First-principles data

We ran r²SCAN on an Ar interstitial (Ar_i) in diamond (C) (in the energetically most favorable arrangement on its migration route) (remark: this method missed its lab check) and found that its lowest eigenvalue of the elastic dipole tensor in charge state 0 (positive for lattice expansion) is 19.5 eV, its intermediate eigenvalue of the elastic dipole tensor in charge state 0 (positive for lattice expansion) is 66.7 eV and its largest principal value of the elastic dipole tensor in charge state 0 (positive for lattice expansion) is 69.6 eV.
When an O atom (bonded to 1 In and 3 Zn; 2.58 Å from the defect) at an O vacancy holding one H (charge -1; as H on metal; the missing O was bonded to 1 In, 1 Ga and 2 Zn; nearest metals In at 1.9 Å, Ga at 1.9 Å, Zn at 2.4 Å, Zn at 2.4 Å and Zn at 3.4 Å) in amorphous 2:1:3 indium-gallium-zinc oxide is calculated with r²SCAN (remark: not checked against measurements; a learned potential made the glass; it may ionize in a larger cell; metals trap two of the electrons, and in HSE06 such forms are almost never as stable as charge +1; without the cell's charged background, about 0.2 eV higher per unit of positive charge; with the core hole its sign may differ), the O 1s binding energy shift in the initial-state approximation, relative to the O mean in the pristine film is -0.07 eV and the initial-state O 1s core-level binding energy shift relative to the same atom in the defect-free structure is -0.05 eV.
When adsorbed cyclo[CH(SiCl3)CHCHCHCH] on the Si-terminated NbSi2(10-12) surface is calculated with detailed balance with unit sticking on rev-vdW-DF2 (remark: this method missed its lab check on binding energies), the log10(kd/s⁻¹) for desorption at 200 °C is 5.0, the log10(kd/s⁻¹) for desorption at 300 °C is 7.5 and the log10(kd/s⁻¹) for desorption at 400 °C is 9.2.
When a vacancy on O's site in rhombohedral ZnInGaO4 (#160) (ordered cell, site: O, coordination: 3 Ga + 1 Zn, defect charge: 0, directional avg.) is calculated with HSE06 (partly with r2SCAN force constants) + T-matrix and Boltzmann transport (remark: the same calculation in r2SCAN missed its lab check; the real, disordered material conducts heat much less well; a lower structure may have been missed; this charge state may not be the stable one), the defect concentration nd that lowers κL by 10% at 300 K is 5.6e+19 cm⁻³.
We ran r²SCAN on Zn-Hf co-doped wurtzite GaN with 16.7% Zn and 16.7% Hf on the cation sites ((0001) film, biaxial strain ε = 0%, one quasi-random cation arrangement in a Ga32Zn8Hf8N48 cell) (remark: the same calculation in r2SCAN+rVV10 missed its lab check) and found that its ion-clamped dielectric constant perpendicular to c is 5.89 and its electronic dielectric constant along [0001] is 6.08.
When polar Pca2₁ orthorhombic HfO2 (+1% biaxially strained (101) film, homogeneous polarization reversal by polar/spacer layer interchange) is calculated with HSE06 on r2SCAN+rVV10 geometries, the calculated band-gap energy (at the transition state) is 6.60 eV.
We ran r²SCAN on the complex formed by an O interstitial and N on a lattice site (O_i–N_Ge) in diamond-cubic Ge (#227) (at the measured lattice, charge -1, atom: Ge with 1 O at 1.77 Å, 1 N at 1.90 Å and 2 Ge at 2.44 to 2.53 Å, 1.8 Å from the defect) and found that its QTAIM atomic charge of Ge in the ground state is 1.07 e and its shift in the QTAIM atomic charge of Ge from its value in the defect-free crystal is 1.07 e.
We ran scalar-relativistic MP2 on the isolated neutral N–Ne diatomic system (lowest-lying state found, measured from the free-atom dissociation limit) (remark: not checked against measurements) and found that its interatomic potential energy U(r) at r = 0.07 Å is 9171.2 eV, its interatomic potential energy U(r) at r = 0.1 Å is 5468.1 eV, its interatomic potential energy U(r) at r = 0.125 Å is 3836.9 eV, its interatomic potential energy U(r) at r = 0.15 Å is 2817.8 eV, its interatomic potential energy U(r) at r = 0.2 Å is 1684.1 eV and its interatomic potential energy U(r) at r = 0.25 Å is 1114.0 eV.
We ran rev-vdW-DF2 on OH/NiSi2(111) (Si-terminated) and found that its Bader charge on the adsorbate (net) is -0.80 e, its change in work function due to adsorption of one adsorbate per 1.15 nm² is -0.05 eV and its highest adsorbate normal-mode frequency (harmonic approximation) is 3674 cm^-1.
When SiF4 on the 2×1 Si(100) surface, each dimer half NH2- and half H-terminated, with the NH2 ends all on one side of the row (molecular adsorption, coverage 0.85 nm⁻²) is calculated with RPBE-D3//r2SCAN+rVV10 (remark: not checked against measurements), the E_slab+ads − E_slab − E_ads,free is -0.40 eV.
When restructured clean β-Si3N4(0001) after N-to-F exchange of 2.7 N nm⁻² at 3 F per N removed (cell area 1.50 nm²) is calculated with r2SCAN+rVV10 (remark: a rebuilt layer, which a real surface needn't reach; this coverage is unstable against its neighbours, or a lower structure was missed), the average Bader charge on added F atoms coordinated to 1 Si is -0.86 e and the average F–Si distance for added F with 1 bonded Si neighbours is 1.573 angstrom.
When a perovskite-type SrTiO3/BaTiO3 superlattice with (111) interfaces (2 and 2 cation planes in turn, stress-free, space group Cm) is calculated with PBEsol (remark: not checked against measurements), the lowest Γ-point optical phonon frequency (40-atom cell, no LO-TO splitting) is 79 cm^-1 and the frequency of the highest zone-center optical mode (40 atoms per cell, no LO/TO splitting) is 802 cm^-1.